First-principles data

Eu2OI2 (Ibam), P substituting for O, 1 in 6 | SOGGA11 | net spin magnetisation per cell 83 μ_B | maximum site-projected spin moment 6.567 μ_B
As2 Mo1 Sc6 (P-62m, no. 189) | r²SCAN | a-axis lattice constant 7.310 Å | lattice parameter c 4.016 Å | density ρ 4.606 g/cm^3 | average nearest-neighbor distance ⟨dNN⟩ 2.819 Å | closest atom–atom distance 2.697 Å
Br4 Rb1 S1 Ta1 (C2, no. 5), Rb_i^0 center, supercell size: 28 atoms | r2SCAN+D3(BJ) | net spin magnetisation per cell 1 μ_B | maximum site-projected spin moment 0.281 μ_B
Al2 Fe3 Si1 (P63/mmc, no. 194), (10-10) face, 8.3 Å slab | HSE06 (remark: doubtful: it includes the strain energy of another functional's geometry) | surface energy γ 1.63 J m-2
Cu1 O4 Zn3 (Pm-3m, no. 221) | PBEsol | bulk modulus 192 GPa
Hf1 Pt1 S3 Se1 (Pm, no. 6), two-dimensional crystal, 2-layer | GLLB-SC | harmonic mean of the directional hole effective masses 0.677 mₑ
Ba1 S3 Y2 (P-3m1, no. 164) | optPBE-vdW (remark: doubtful: it includes the strain energy of another functional's geometry) | formation energy -2.22 eV per atom
B1 Pt4 (R-3m, no. 166), (0001) face, 15.8 Å slab | r²SCAN | work function 5.50 eV
As3 Ge1 Ir4 La2 (P-4m2, no. 115) | optB88-vdW | density of states within about 0.4 eV of the Fermi energy 0.566 states/eV per atom
HfTiS2Se2 (Pm), sheet, 1 layer | PBEsol (remark: doubtful: the gap is so narrow that the bands may be crossed or inverted) | calculated bandgap 0.13 eV
Ba2SrIn (P4mm), Cs substituting for Ba (12-fold site), 1 in 16 | r2SCAN+D4 | density of states within about 0.4 eV of the Fermi energy 1.108 states/eV per atom
C2 N6 Ti7 V1 (P1, no. 1), Va_Ti^0 center (site 6 of 7), 32-atom supercell, referenced to the pure elements | PBEsol | E_f 5.58 eV
SnSSe (C2/c), sheet, 3 layers | HSE06+D3 | valence band maximum below the vacuum level 6.85 eV
Ti1 W3 (R-3m, no. 166), (0001) face, 4.6 Å slab | HSE06 (remark: doubtful: it includes the strain energy of another functional's geometry) | surface energy γ 3.61 J m-2
Hf3 Lu4 O12 (P-1, no. 2), (001) face, 12.4 Å slab | HSE06 | calculated bandgap 4.75 eV
C4 Fe2 Lu1 Mn2 Sc1 (C2, no. 5) | r²SCAN | average nearest-neighbor distance around Mn (CN = 4) 1.918 Å | average nearest-neighbor distance around Fe (CN = 4) 1.918 Å